DFT-HSE06 run on Fe2MnSnN (P4/mmm) (remark: doubtful: the result may owe much to the strain of another method's geometry) finished: maximum site-projected spin moment = 3.389 Bohr magnetons
PBEsol+D3(BJ) run on Ga3Se2S (P3m1), Bi substituting for S (site 2 of 2), 1 in 6 (remark: doubtful: it includes the strain energy of another functional's geometry) finished: substitution energy = 2.50 eV